Simulation summary

When Cu on Ti's site in amorphous TiN (mean over sites) is calculated with r2SCAN meta-GGA (remark: not checked against measurements; a learned potential made the glass; only 2 sites gave a value; sites were chosen for an easy hop of the host's atom), the barrier to jump into a neighbouring Ti vacancy is 0.21 eV and the relative activation energy for vacancy hopping vs Ti (barrier difference less binding) is -0.88 eV.